DFT results

[HSE12+SOC] ordered W₁.₅Mo₀.₅Cr in P4/mmm, No. 123, (110) face, d_slab = 6.5 Å (remark: doubtful: it includes the strain energy of another functional's geometry): surface formation energy = 3.88 J/m^2
[PBEsol] MnCuGa in P-62m: lattice constant a = 6.977 Å, c = 2.715 Å